amorphous In2O3, In atom (bonded to 5 O; to 6 O without the defect; 2.56 Å from the defect) at interstitial H (charge -1; as a hydroxyl; nearest metals In at 2.6 Å, In at 2.6 Å, In at 2.8 Å, In at 2.9 Å and In at 3.0 Å); LAK on r2SCAN geometries (remark: such values missed their lab check, which had only other elements; a learned potential made the glass; it may ionize in a larger cell; metals trap two of the electrons, and in HSE06 such forms are almost never as stable as charge +1; includes a lasting rearrangement of the glass); C_Q(¹¹⁵In): -201 MHz
amorphous indium gallium zinc oxide with an atomic ratio of In:Ga:Zn = 2:1:1, Zn atom (bonded to 4 O; to 5 O without the defect; 3.09 Å from the defect) at an O vacancy (charge +2; the missing O was bonded to 1 In, 2 Ga and 1 Zn; nearest metals Ga at 2.1 Å, Ga at 2.2 Å, In at 2.7 Å, Ga at 3.0 Å and Zn at 3.1 Å); r2SCAN meta-GGA (remark: such values missed their lab check; a learned potential made the glass; includes a lasting rearrangement of the glass); ⁶⁷Zn quadrupole coupling C_Q (eQV_zz/h): 26.9 MHz; EFG asymmetry parameter η: 0.37
bare W(110) versus amorphous Si₃N₄ with 4.3 NH₂ and 4.3 NH per nm², initial uptake of HfCl4 after the inhibitor acetic acid (100 Pa; a layer with a one-molecule gap in each cell wherever it stays), precursor at 10 Pa; transition-state theory on rev-vdW-DF2//r2SCAN+rVV10 (no better than guessing on published processes) (remark: this method missed its lab check on sticking probabilities; first steps on ideal surfaces, not a film's selectivity; one patch of a glass that a learned potential made; the limits are for a further step that takes 1 s or no time; the slab has a lower form; this approach missed its lab check on selectivity; uptake on Si3N4 may be too high; uptake on W(110) may be too low); lower bound on log10(r_uptake on W(110) / r_uptake on Si₃N₄) at 150 °C: -28.2; lower bound on log10(r_uptake on W(110) / r_uptake on Si₃N₄) at 250 °C: -26.3; lower bound on log10(r_uptake on W(110) / r_uptake on Si₃N₄) at 350 °C: -24.9; maximum log10 ratio of uptake rates, W(110) over Si₃N₄, at 150 °C (upper bound): -18.7; maximum log10 ratio of uptake rates, W(110) over Si₃N₄, at 250 °C (upper bound): -14.5; maximum log10 ratio of uptake rates, W(110) over Si₃N₄, at 350 °C (upper bound): -12.4
the aqueous oxidation of the Si-Si bond of Si(SiH3)2(OH)-SiH3 (a cluster model of silicon) by H2SO5, 3 further explicit waters, etchant at 1 mol/L, its parts already together, an alternative to the lowest path found, one-step oxidation; ωB97M-V/SMD//B3LYP-D4 (remark: this method missed its lab check); Gibbs free energy of activation ΔG‡ at 25 °C for the greatest climb from the reactants or any previously reached minimum: 116.4 kJ/mol
amorphous indium gallium zinc oxide with an atomic ratio of In:Ga:Zn = 1:3:2, Zn atom (bonded to 5 O at 1.94 to 2.41 Å), defect-free, quenched sample 5; r2SCAN meta-GGA (remark: such values missed their lab check; a learned potential made the glass); ⁶⁷Zn quadrupole coupling C_Q (eQV_zz/h): 19.9 MHz; EFG asymmetry parameter η: 0.49
adsorbed Ir(C₂H₄) on Ir(111); rev-vdW-DF2; Bader charge on the adsorbate (net): 0.10 e; work function shift on adsorption at 1 adsorbate per 1.03 nm²: -0.76 eV; highest unscaled harmonic adsorbate frequency ω_max: 3102 1/cm
gaseous BiI2; PBE0-D3(BJ); Bi-I internuclear separation (center-ligand): 2.780 angstrom; q_IAO of the central Bi: 0.42 e; central-atom Bi charge from Bader charge analysis: 0.70 e
amorphous Si₃N₄ surface with 4.3 NH₂ and 4.3 NH groups per nm² after WCl₅ reacts with N-H* to form N-WCl₄* and release HCl, H2 adsorbed, 1.16 nm² cell; r2SCAN+rVV10 (remark: one patch of a glass that a learned potential made; the slab has a lower form); adsorption-induced change in cell dipole moment, positive with the positive end outward: 0.08 e Å; zero-point energy (ZPE) contribution to the adsorption energy: 0.06 eV; entropy of adsorption in the harmonic approximation at 250 °C and 1 bar: -77 J/(mol K)
the gas-phase reaction GaH2Cl → GaHCl + H; a collision-limit estimate on CCSD(T)//PBE0-D3(BJ) (remark: not checked against measurements); upper limit of log10 k∞ (k∞ in s⁻¹) at 200 °C: -19.9; upper limit of log10 k∞ (k∞ in s⁻¹) at 300 °C: -13.4; upper limit of log10 k∞ (k∞ in s⁻¹) at 400 °C: -8.9
the gas-phase dissociative electron attachment e⁻ + In(MeCp) → In + MeCp⁻; B2GP-PLYP-D3(BJ)//ωB97X-D3(BJ) (remark: not checked against measurements); thermodynamic threshold (T = 0 K): 1.57 eV
gas-phase dissociation BBr3(thf) → BBr2(thf) + Br, thf: tetrahydrofuran; r2SCAN-D4//ωB97X-D3(BJ) (remark: not checked against measurements); dissociation energy at 0 K: 3.98 eV
bare Pt(111), one impact of a neutral 6.8 eV Xe atom, incident at 45° from the normal, on a line that passes 1.30 Å from Pt at the top and 0.93 Å from Pt at the top, slab at 0 K, at the moment of the greatest force on the projectile; r2SCAN molecular dynamics (remark: one trajectory, not a mean); force acting on the projectile: 10.1 eV/Å; distance r from the incident particle to the nearest Pt atom: 2.20 angstrom; depth of the impinging particle referenced to the topmost atom of the host (positive downwards): -1.82 angstrom; projectile KE: 3.04 eV
bare cubic TaN(100), distorted, MoF6 adsorbed, 1.54 nm² cell; transition-state theory on optB88-vdW//r2SCAN+rVV10 (remark: not checked against measurements; a structure isn't fully relaxed; its electronic state is in doubt; the ideal slab's distortion is peculiar to this cell); Arrhenius activation energy of molecular desorption at 250 °C: 5.01 eV; decadic logarithm of the molecular desorption rate constant in s⁻¹ at 150 °C: -41.3; decadic logarithm of the molecular desorption rate constant in s⁻¹ at 250 °C: -29.9; decadic logarithm of the molecular desorption rate constant in s⁻¹ at 350 °C: -22.1; decadic logarithm of the molecular desorption rate constant in s⁻¹ at 450 °C: -16.6
SiHF(GeH₃)₂ + H₂O → SiF(OH)(GeH₃)₂ + H₂ (in water), undissociated molecules at 1 mol/L in pure water, no explicit solvent; ωB97M-V/C-PCM//B3LYP-D4 (remark: checked against only a few measurements); Δ_rG(25 °C): -84.8 kJ/mol
formation of P(O)(OH)₂(OB(OH)₂) and B(OH)₃ from H₃PO₄ and B(OH)₂(OB(OH)₂) in water, undissociated molecules at 1 mol/L in pure water, no explicit solvent; LC-ωPBE-D3(BJ)/SMD//B3LYP-D4 (remark: checked against only a few measurements); Δ_rG(25 °C): -2.3 kJ/mol
ligand-exchange equilibrium [Ge(OH)₄] + C₃H₄O₄ ⇌ [Ge(C₃H₃O₄)(OH)₃] + H₂O in water, ligand, in any protonation state: malonate; r2SCAN-D4/SMD//B3LYP-D4 with no outer waters (remark: not checked against measurements, and ωB97M-V/SMD's mean absolute error on binding constants is 8.1 log units); logarithmic equilibrium constant log K at 25 °C: -2.5
gas-phase reaction CH3F → CH3 + F; a collision-limit estimate on CCSD(T)//PBE0-D3(BJ) with Lindemann falloff (remark: not checked against measurements); log10 of an upper bound on the rate constant in s⁻¹ at 300 °C, in 100 Pa of N₂: -27.9
V_N near the interfaces of Si₃N₄ on polar-terminated GaN, 4.0 Å into the amorphous Si3N4 from interface 2, the N face, (000-1), of GaN against Si3N4, at a site bonded to 3 Si; HISS (remark: one site in one model; not converged with the cell's size; the same calculation in HSE06 missed its lab check); thermodynamic charge-state transition energy (+3/+1) from the valence band top of GaN: 2.26 eV
Al bearing 3 CH₃CH(CH₂)CH₃ ligands, adsorbed on the mixed Al–Sc-terminated (111) facet of Al₃Sc; rev-vdW-DF2 (remark: this method missed its lab check on binding energies); free energy of adsorption with harmonic vibrational contributions at 200 °C and 10 Pa: -0.11 eV; free energy of adsorption with harmonic vibrational contributions at 300 °C and 10 Pa: 0.20 eV; free energy of adsorption with harmonic vibrational contributions at 400 °C and 10 Pa: 0.50 eV
antimony-doped zinc blende GaN, 25 at.% on the cation sublattice, stress-free, one quasi-random Ga36Sb12N48 cell; GGA-PBEsol (remark: not checked against measurements); a lattice parameter: 4.663 angstrom
gaseous Pd(OH), name: hydroxopalladium; ωB97M-V without VV10//ωB97X-D3(BJ); molecular dipole moment: 3.87 D
monoclinic hafnium oxide, substitutional Se on the O site, on the O site with 3 Hf neighbours at a mean 2.08 Å, net spin 0 μB at charge +2 and 1 μB at charge +1; HISS (remark: it has rearranged away from the named sites; one charge is never the lowest (negative U); such values missed their lab check); luminescence band width at 0 K for capture of an electron by the defect with charge +2: 0.61 eV
cleavage of the Ge-O bond in the Ge model cluster GeH₂(GeH₃)-OH by aqueous H₃PO₄, 3 further explicit waters, etchant at 1 mol/L, associative path; ωB97M-V/C-PCM//B3LYP-D4 (remark: this method missed its lab check; the change with temperature is unreliable); per-bond log10 TST rate (rate in s⁻¹) for 1 M etchant at T = 80 °C: 3.3; per-bond log10 TST rate (rate in s⁻¹) for 1 M etchant at T = 160 °C: 3.4
breaking of the Zr-O bond in a cluster model of ZrO₂, Zr(OH)₃-OZr(OH)₃, on reaction with OH⁻ in the aqueous phase, 3 further explicit waters, etchant at 1 mol/L, hydrolysis; r2SCAN-D4/SMD//B3LYP-D4 (remark: this method missed its lab check; includes the metal's uptake of water; the metal may hold too few waters; forms with a further bridge, which can be much lower, were left out); complexation free energy at 25 °C (reactant complex minus separated reactants): -86.2 kJ/mol; relative Gibbs free energy of the Zr–O cleavage TS at 25 °C (separated reactants = 0): -45.8 kJ/mol; Gibbs energy ΔG of the post-reactive complex relative to the reactants at infinite separation (25 °C): -69.2 kJ/mol